DFT results

LC-ωPBE-D3(BJ)/SMD//B3LYP-D4 gives the cleavage of the Si–O bond in the Sn silicate model cluster SiF3-OSn(OH)3 by aqueous H3PO4 (associative pathway, 3 additional explicit waters, etchant concentration 1 mol/L) (remark: this method missed its lab check; includes the metal's uptake of water; the metal may hold too few waters; forms with a further bridge, which can be much lower, were left out) a Gibbs energy of the third reaction intermediate (adduct) minus the summed Gibbs energies of the individual reactants at 25 °C of -45.5 kJ mol⁻¹, a free energy ΔG of the fourth reaction intermediate referenced to infinitely separated reactants (adduct, 25 °C) of -41.2 kJ mol⁻¹, a Gibbs free energy at 25 °C of the fifth transition structure (breaking Si–O bond) referenced to the infinitely separated reactants of -15.5 kJ mol⁻¹ and a G(product complex) − G(separated reactants) at 25 °C of -38.2 kJ mol⁻¹.
r²SCAN-D4/SMD//B3LYP-D4 gives H2O2-driven scission of the Hf–O bond of Hf(OH)3–OTi(OH)3, a cluster model of doped or mixed HfO2, in aqueous solution without O–O scission (microsolvated by 3 extra waters, 1 mol/L etchant, metal binds the entering ligand first) (remark: this method missed its lab check; includes the metal's uptake of water; the metal may hold too few waters; forms with a further bridge, which can be much lower, were left out) a relative Gibbs energy of IM3 (bond unbroken, new non-aqua ligand on the metal center, separated reactants = 0, 25 °C) of -50.6 kJ mol⁻¹, a fourth transition-state free energy with respect to infinitely separated reactants (hafnium–oxygen bond cleavage, 25 °C) of -20.8 kJ mol⁻¹ and a G(product complex) − G(separated reactants) at 25 °C of -45.8 kJ mol⁻¹.
r²SCAN-D4/SMD//B3LYP-D4 gives HO2⁻ attack on the Ti-N bond of TiF3-NHTi(OH)3 in water, with the O-O bond of HO2⁻ kept intact (cluster model of an oxidised Ti nitride surface) (microsolvated by 3 extra waters, 1 mol/L etchant, metal binds the entering ligand first) (remark: this method missed its lab check; includes the metal's uptake of water; the metal may hold too few waters; forms with a further bridge, which can be much lower, were left out) a relative Gibbs energy of IM3 (bond unbroken, new non-aqua ligand on the metal center, separated reactants = 0, 25 °C) of -179.0 kJ mol⁻¹, a fourth transition-state free energy with respect to infinitely separated reactants (titanium–nitrogen bond cleavage, 25 °C) of -153.3 kJ mol⁻¹ and a G(product complex) − G(separated reactants) at 25 °C of -227.6 kJ mol⁻¹.